First-principles data

TiVGe (Pmm2, #25) / HISS / density of electronic states g(E) within roughly 0.2 eV on either side of the Fermi level: 0.415 states/eV per atom
Ba3LaO4 (C2/m, #12) / WC / density of electronic states g(E) within roughly 0.2 eV on either side of the Fermi level: 0.207 states/eV per atom
AuCu I, +1% axial strain in the [100] direction / r2SCAN / density of electronic states g(E) within roughly 0.2 eV on either side of the Fermi level: 0.277 states/eV per atom / mean magnitude of the group velocity on the Fermi surface: 10.05 10⁵ m/s / longitudinal stress in uniaxial tension (+) or compression (−): 0.382 GPa
Cu4SSeTe2 (P3m1, #156), biaxial ε_∥ = +2%, (10-10) plane / HSE06 / density of electronic states g(E) within roughly 0.2 eV on either side of the Fermi level: 0.486 states/eV per atom / energy relative to the unstrained structure: -1.701 meV per atom / average in-plane normal stress (+ tensile, − compressive): -0.575 GPa
AgAs3O6 (P2/m) / PBEsol / density of electronic states g(E) within roughly 0.2 eV on either side of the Fermi level: 0.317 states/eV per atom
GaO (gallium monoxide) (F-43m, #216) / PBEsol / density of electronic states g(E) within roughly 0.2 eV on either side of the Fermi level: 0.364 states/eV per atom / mean magnitude of the group velocity on the Fermi surface: 6.178 10⁵ m/s / structural energy difference relative to the Immm form: 514.3 meV per atom
Pt4Ag3 (I4/mmm, #139) / r2SCAN+SOC / density of electronic states g(E) within roughly 0.2 eV on either side of the Fermi level: 0.720 states/eV per atom
Pd3IrGeSi3 (R3) / rev-vdW-DF2 / density of electronic states g(E) within roughly 0.2 eV on either side of the Fermi level: 0.368 states/eV per atom
Ti2RhAl5 (Cmmm, #65) / PBEsol / density of electronic states g(E) within roughly 0.2 eV on either side of the Fermi level: 0.570 states/eV per atom / Voigt–Reuss–Hill shear modulus: 79.22 GPa / E_Hill: 198.4 GPa / Poisson's ratio from the Hill-averaged bulk and shear moduli: 0.252 / v_L (polycrystal): 7.176 km s⁻¹ / isotropic aggregate V_S: 4.131 km s⁻¹
HfPdGeSi (Pmn21), on the lattice of TiPdGeSi / optPBE-vdW / density of electronic states g(E) within roughly 0.2 eV on either side of the Fermi level: 0.378 states/eV per atom
Ta2AuMg (P4/mmm) / HSEsol / density of electronic states g(E) within roughly 0.2 eV on either side of the Fermi level: 0.521 states/eV per atom / mean magnitude of the group velocity on the Fermi surface: 6.185 10⁵ m/s / Voigt–Reuss–Hill shear modulus: 59.46 GPa / E_Hill: 157.0 GPa / elastic modulus C11: 276.6 GPa / elastic modulus C12: 72.30 GPa
δ-Pd2Al3, biaxial ε_∥ = -1%, (11-20) plane / SCAN / density of electronic states g(E) within roughly 0.2 eV on either side of the Fermi level: 0.214 states/eV per atom / energy relative to the unstrained structure: 3.024 meV per atom / average in-plane normal stress (+ tensile, − compressive): -3.055 GPa
Y2HfN3 (P-3m1, #164) / HSE06 / density of electronic states g(E) within roughly 0.2 eV on either side of the Fermi level: 0.159 states/eV per atom / Voigt–Reuss–Hill shear modulus: 153.7 GPa / E_Hill: 369.6 GPa / elastic modulus C11: 405.5 GPa / elastic modulus C12: 104.2 GPa / elastic modulus C13: 108.8 GPa
BaCuGe2 (R-3m, #166), lattice parameters set to BaPdGe2 values / r2SCAN (remark: doubtful: the average over energy may be far from the value at the Fermi level itself, and can even change the other way) / density of electronic states g(E) within roughly 0.2 eV on either side of the Fermi level: 0.458 states/eV per atom
ScLaZnIn (F-43m) / MS-PBEl / density of electronic states g(E) within roughly 0.2 eV on either side of the Fermi level: 0.845 states/eV per atom / mean magnitude of the group velocity on the Fermi surface: 3.073 10⁵ m/s
YCo2B2 (Fddd) / WC / density of electronic states g(E) within roughly 0.2 eV on either side of the Fermi level: 0.469 states/eV per atom
Fe2CoNi3 (P2/m) / PBEsol+SOC / density of electronic states g(E) within roughly 0.2 eV on either side of the Fermi level: 0.794 states/eV per atom / maximum local spin moment: 2.649 μ_B / largest absolute orbital contribution to an atom's magnetic moment: 0.075 μ_B
GaP (P-6m2) / SCAN / density of electronic states g(E) within roughly 0.2 eV on either side of the Fermi level: 0.353 states/eV per atom / mean magnitude of the group velocity on the Fermi surface: 11.48 10⁵ m/s
BaZnSn (C2/m, #12) / PBEsol / density of electronic states g(E) within roughly 0.2 eV on either side of the Fermi level: 0.180 states/eV per atom / Voigt–Reuss–Hill shear modulus: 28.42 GPa / E_Hill: 68.23 GPa / unscreened plasma energy averaged over polarisation directions: 2.071 eV / direction-averaged ρλ: 71.54 10⁻¹⁶ Ω m² / Poisson's ratio from the Hill-averaged bulk and shear moduli: 0.201
ScTiAu2 (P4/mmm) / r2SCAN / density of electronic states g(E) within roughly 0.2 eV on either side of the Fermi level: 0.678 states/eV per atom / mean magnitude of the group velocity on the Fermi surface: 4.620 10⁵ m/s / spin polarization around the Fermi energy: 14.53 % / maximum local spin moment: 1.100 μ_B / unscreened plasma energy averaged over polarisation directions: 5.194 eV / bare in-plane plasma frequency ω_p,ab: 4.971 eV
WCoP (P-62m) / r2SCAN / density of electronic states g(E) within roughly 0.2 eV on either side of the Fermi level: 0.587 states/eV per atom
YHfIrZn (F-43m) / PBEsol+SOC / density of electronic states g(E) within roughly 0.2 eV on either side of the Fermi level: 0.580 states/eV per atom / mean magnitude of the group velocity on the Fermi surface: 3.322 10⁵ m/s
CaCu (Pm-3m) / HSE12s / density of electronic states g(E) within roughly 0.2 eV on either side of the Fermi level: 0.743 states/eV per atom / mean magnitude of the group velocity on the Fermi surface: 6.327 10⁵ m/s
In3BSbPAs2 (Cm, #8) / LDA / density of electronic states g(E) within roughly 0.2 eV on either side of the Fermi level: 0.100 states/eV per atom